InGaZnO4 in the amorphous state, O atom (bonded to 2 In, 1 Ga and 1 Zn; 3.11 Å from the defect) at an O vacancy holding one H (charge +1; as H on metal; the missing O was bonded to 1 Ga and 3 Zn; nearest metals Zn at 1.8 Å, Zn at 1.9 Å, Zn at 2.6 Å, Ga at 3.0 Å and In at 3.4 Å) / LAK on r²SCAN geometries (remark: such values missed their lab check; a learned potential made the glass) / ¹⁷O quadrupole coupling constant (C_Q) -2.86 MHz